First-principles data

| Formula | Symmetry | Case | Theory | Theoretical band gap [eV] | expt. |
|---|---|---|---|---|---|
| ordered In0.4Al0.6P0.6As0.4 | Imm2 | (100)-oriented surface, 8.1 Å slab | HSE06 | 1.9 | - |
| Zr3Ag5 | P4/mmm | (110)-oriented surface, 11.8 Å slab | PBEsol | 0.0 | - |
| LiCuAg3Zn4 | Imm2 | - | r2SCAN | 0.0 | - |
| Fe3Ga2Si4 | Cmcm | - | HSE06 | 0.0 | - |
| FeC6Sn2N6 | P-3 | - | HSE12s+SOC | 4.9 | - |
| RuOsTe4 | P2/m | (110)-oriented surface, 12.8 Å slab | HISS+SOC | 1.4 | - |
| diamond cubic Si | Fd-3m | (311) surface, 6.6 Å film, hydrogen-capped | LDA | 1.7 | bulk Si (cubic, Fd-3m): band gap 1.12 eV (298 K) |
| Hf2Te | C2/m | (100)-oriented surface, 22.6 Å slab | PBEsol | 0.0 | - |